Simulation summary

[B2GP-PLYP-D3(BJ)//ωB97X-D3(BJ)] gas-phase dissociative electron attachment e⁻ + Ru(allyl)I(CO)2 → RuI(CO)2⁻ + allyl (remark: not checked against measurements): Eth (thermochemical, 0 K) = -0.46 eV
[LAK on r2SCAN geometries] amorphous In-Ga-Zn oxide (In:Ga:Zn = 3:1:1), O atom (neighbours Zn at 1.94 Å (which has 4 O), In at 2.01 Å (5 O), In at 2.10 Å (6 O), Zn at 2.19 Å (4 O); 2.2 Å from the defect) at an O vacancy (charge +2; the missing O was bonded to 2 In, 1 Ga and 1 Zn; nearest metals Zn at 2.1 Å, In at 2.4 Å, Ga at 2.5 Å, In at 2.7 Å and Zn at 3.3 Å) (remark: such values missed their lab check; a learned potential made the glass; includes a lasting rearrangement of the glass): C_Q (e²qQ/h) of ¹⁷O = 2.60 MHz, EFG asymmetry parameter η = 0.21
[DFT-r2SCAN] amorphous InGaZnO4 cooled from the melt at 3 K/ps, In atom (bonded to 6 O; to 5 O without the defect; 3.60 Å from the defect) at interstitial H (charge -1; as a hydroxyl; nearest metals Zn at 2.5 Å, Zn at 2.6 Å, Ga at 2.7 Å, Zn at 2.8 Å and Ga at 3.2 Å) (remark: not checked against measurements; a learned potential made the glass; metals trap two of the electrons, and in HSE06 such forms are almost never as stable as charge +1; includes a lasting rearrangement of the glass; without the cell's charged background, about 0.2 eV higher per unit of positive charge; with the core hole its sign may differ): In 1s BE shift (initial state only) vs. mean In BE of the defect-free film = 0.17 eV, In 1s binding energy shift without final-state effects, relative to the same atom in the absence of the defect = 0.10 eV
[r2SCAN+rVV10 + transition-state theory with a kT/h prefactor] a Ga dangling bond (backed by three N) near the interface of Al2SiO5 on GaN(0001), 0.9 Å into the GaN from interface 1, the Ga face, (0001), of GaN against Al2SiO5, total charge 0, reaction: Ga• + HF → Ga-F + H (remark: one path at one site in one model; not checked against measurements): log10 of the reverse-reaction rate per second with zero-point vibrational energy correction, 125 °C = 3.7, log10 of the reverse-reaction rate per second with zero-point vibrational energy correction, 400 °C = 7.7
[DFT-r2SCAN] m-ZrO2, substitutional carbon impurity at the oxygen site neighboring a hydrogen interstitial defect, charge +1, on the O site with 3 Zr at 2.05 to 2.16 Å, atom: C with 1 H at 1.09 Å, 1 O at 1.50 Å and 3 Zr at 2.20 to 2.83 Å, part of the defect: C Bader charge q (ground state) = -0.46 e
[rev-vdW-DF2] BNB adsorbed on the Ru(10-15) surface (remark: this method missed its lab check): formation energy (gas-phase references: BH3, NH3, H2) = -4.00 eV
[DFT-HSE06] P on Te's site in free-standing monolayer 2H-MoTe2 (remark: a charge is only barely stable; such values missed their lab check): donor level (+/0) above Ev = 0.07 eV, donor level (+/0) below Ec = 1.50 eV, Fermi-level position of the +1/0 charge-state transition, with the vacuum level as zero = -5.15 eV
[RPBE + transition-state theory with r2SCAN vibrations] Al2Cu [I4/mcm], copper–aluminum divacancy (remark: the same calculation in r2SCAN missed its lab check on diffusion in compounds): log10(D_defect,c / cm² s⁻¹) at 300 °C = -5.9
[HISS] c-Si, substitutional rhodium, μ_tot(q = +1) = 0 μB, μ_tot(q = 0) = 1 μB (remark: such values missed their lab check): Franck–Condon energy EFC in final charge state +1, from the ground-state geometry of initial charge state 0 = 0.20 eV, Huang–Rhys factor S for relaxation in charge state +1 from the geometry of charge state 0 = 11, effective phonon frequency ħΩ for charge state +1 in the +1/0 configuration coordinate diagram = 17 meV, Franck–Condon energy EFC in final charge state 0, from the ground-state geometry of initial charge state +1 = 0.19 eV, Huang–Rhys factor S for relaxation in charge state 0 from the geometry of charge state +1 = 11, effective phonon frequency ħΩ for charge state 0 in the +1/0 configuration coordinate diagram = 17 meV
[r2SCAN+rVV10//rev-vdW-DF2] IrF5 adsorbed on the Ir(111) surface (remark: the same calculation in rev-vdW-DF2 missed its lab check): adsorption energy ΔE_ads (exothermic negative) = -4.31 eV, formation energy (reference species: Ir(s), HF(g), H2(g)) = 2.02 eV
[transition-state theory on optB88-vdW//r2SCAN+rVV10] amorphous SiO2 with 4.1 OH/nm², reaction MoF6 → MoF5* + F* at a full inhibitor layer of (dimethylamino)trimethylsilane (bound by SiMe3(NMe2) + H* → SiC3H9* + C2H7N; 2.8 per nm²), 1.45 nm² supercell, gas pressure 10 Pa (remark: not checked against measurements; from a constrained structure, not a true saddle; includes a rearrangement of the surface; one patch of a glass that a learned potential made; the product can fall back, so it assumes a further step that takes 1 s; the slab has a lower form; with estimated vibrations): log10(net TOF / s⁻¹) at 250 °C, without competing reactions = -15.7, log10(net TOF / s⁻¹) at 400 °C, without competing reactions = -14.9, log10(net TOF / s⁻¹) at 550 °C, without competing reactions = -14.4
[scalar-relativistic r2SCAN] free pair of neutral carbon and germanium atoms, unrestricted formalism, lowest electronic state obtained: difference between the numbers of majority- and minority-spin electrons at 0.4 Å = 0.00, difference between the numbers of majority- and minority-spin electrons at 0.45 Å = 0.00, difference between the numbers of majority- and minority-spin electrons at 0.5 Å = 0.00, difference between the numbers of majority- and minority-spin electrons at 0.6 Å = 0.00, difference between the numbers of majority- and minority-spin electrons at 0.7 Å = 0.00, difference between the numbers of majority- and minority-spin electrons at 0.8 Å = 0.00
[r2SCAN-D4//ωB97X-D3(BJ)] electron-induced loss of a singly charged chlorine cation from gas-phase InCl2(NH3) leaving neutral InCl(NH3) and 2 free electrons (remark: not checked against measurements): Eth (thermochemical, 0 K) = 15.52 eV
[PBEsol ΔSCF on r2SCAN+rVV10 geometries] bare Cu(111), O atom (bonded to C, and to Cu of the surface) of intact adsorbed acetone, coverage 1.14 per nm²: O 1s core-level binding energy relative to EF (calibrated against one experimental peak) = 531.86 eV
[HISS] Ga on As's site near the interface of pseudomorphic Al0.25Ga0.75As on GaAs(001), 4.9 Å into the Al0.25Ga0.75As from interface 1, at a site bonded to 1 Al + 3 Ga, Fermi level at the VBM of GaAs, against α-Ga and grey As (remark: one site in one model; a hybrid's energy for a metal is a doubtful reference; not checked against measurements): formation energy (q = +1) = 3.07 eV, formation energy (q = 0) = 3.11 eV, formation energy (q = -1) = 3.66 eV, formation energy (q = -2) = 4.57 eV
[TASK on r2SCAN geometries] 4H-SiC (space group P6₃mc) in which P replaces 2.08% of the C atoms (1.0×10²¹ cm⁻³), charge-neutral periodic doping, hexagonal site bonded to 4 silicon atoms, cell fixed to the undoped r2SCAN lattice, dopant site symmetry 3m, no spin-orbit interaction (remark: the same calculation in HSE06 missed its lab check; another form is close in energy, and other methods may prefer it): theoretical band-gap change ΔEg for jellium electron doping of the pure host to the same carrier concentration = -0.026 eV, optical effective mass for the same electron doping modelled by a uniform neutralising background instead of dopants = 0.417 m₀, unscreened free-carrier plasma energy of the undoped crystal with as many electrons and a uniform neutralising background = 1.83 eV
[DFT-r2SCAN] amorphous ternary oxide containing indium and gallium in a mole ratio of 1 to 1, O atom (bonded to 3 In; 3.49 Å from the defect) at an O vacancy (charge +2; the missing O was bonded to 3 In; nearest metals In at 1.9 Å, In at 2.3 Å, In at 2.4 Å, In at 3.1 Å and Ga at 3.2 Å) (remark: not checked against measurements; a learned potential made the glass; without the cell's charged background, about 0.2 eV higher per unit of positive charge; with the core hole its sign may differ): O 1s BE shift (initial state only) vs. mean O BE of the defect-free film = -0.16 eV, O 1s binding energy shift without final-state effects, relative to the same atom in the absence of the defect = 0.09 eV
[HISS] N dangling bond (backed by two Si) near the interface of nitrided SiO2 on Si0.75Ge0.25(110) strained to Si, 0.3 Å into the amorphous SiO2 from interface 2, total charge 0, reaction: N• + H2 → N-H + H (remark: one path at one site in one model; the released atom ends up bonded, not free; not checked against measurements): activation energy of the reverse reaction = 1.64 eV
[r2SCAN+rVV10//rev-vdW-DF2] *N(CH3)3 → *CH3N(CH2)CH3 + *H on the Al/Sc-terminated Al3Sc(111) facet (remark: the same calculation in rev-vdW-DF2 missed its lab check): activation energy (Ea) relative to the adsorbed reactant state = 1.33 eV, Ea,app (from the gas-phase reactant) = 0.23 eV
[DFT-r2SCAN] amorphous-phase Ga2O3, Ga atom (bonded to 5 O; 3.06 Å from the defect) at interstitial H (charge -1; as a hydroxyl; nearest metals Ga at 2.6 Å, Ga at 2.6 Å, Ga at 2.8 Å, Ga at 2.9 Å and Ga at 3.1 Å) (remark: such values missed their lab check; a learned potential made the glass; metals trap two of the electrons, and in HSE06 such forms are almost never as stable as charge +1; includes a lasting rearrangement of the glass): ⁷¹Ga quadrupole coupling constant (C_Q) = -16.9 MHz, EFG asymmetry parameter η = 0.48
[r2SCAN-D4//ωB97X-D3(BJ)] gas-phase dissociative electron attachment e⁻ + SnMeF → SnMe⁻ + F (remark: not checked against measurements): Eth (thermochemical, 0 K) = 4.07 eV
[scalar-relativistic r2SCAN] an isolated pair of neutral Sc and Nb atoms, lowest electronic state found, classical scattering by the repulsive part of the potential, Nb striking Sc at rest, by laboratory energy (remark: not checked against measurements): nuclear stopping cross-section εn at an incident energy of 307 eV = 525 eV Å², nuclear stopping cross-section εn at an incident energy of 920 eV = 984 eV Å², nuclear stopping cross-section εn at an incident energy of 3067 eV = 1760 eV Å², nuclear stopping cross-section εn at an incident energy of 9200 eV = 2600 eV Å²
[DFT-r2SCAN] amorphous In-Ga-Zn-O (In:Ga:Zn = 3:2:1), 10 O atoms (those within 4 Å of the defect) at an O vacancy (charge +2; the missing O was bonded to 2 In and 1 Zn; nearest metals In at 2.3 Å, In at 2.6 Å, Zn at 2.8 Å, Ga at 2.9 Å and Ga at 3.4 Å) (remark: not checked against measurements; a learned potential made the glass; without the cell's charged background, about 0.2 eV higher per unit of positive charge): average initial-state O 1s BE shift vs. the same atoms in the defect-free cell = 0.27 eV
[transition-state theory on rev-vdW-DF2//r2SCAN+rVV10] amorphous Al2O3 with 7.2 OH/nm², reaction AlMe3 → AlMe2* + Me* (AlMe3 = trimethylaluminium) at a full inhibitor layer of (dimethylamino)trimethylsilane (bound by SiMe3(NMe2) + H* → SiC3H9* + C2H7N; 2.7 per nm²), less one molecule per cell,, 1.11 nm² supercell, gas pressure 10 Pa (remark: not checked against measurements; from a constrained structure, not a true saddle; one patch of a glass that a learned potential made; the product can fall back, so it assumes a further step that takes 1 s; the slab has a lower form; with estimated vibrations): log10(net TOF / s⁻¹) at 150 °C, without competing reactions = -22.4, log10(net TOF / s⁻¹) at 250 °C, without competing reactions = -18.5, log10(net TOF / s⁻¹) at 350 °C, without competing reactions = -17.6